Computed values

LDA run on InGaNSb(112̄0) surface in P3m1, 3.9 Å thick finished: E_vac − E_VBM = 5.0 eV
PBE run on thenardite (Na₂SO₄) in Fddd, neutral S-site vacancy (V_{S}), calculated in a cell of 28 atoms finished: mean radial displacement of the defect's first coordination shell (positive outward) = -0.202 Å, maximum host-atom displacement = 0.203 Å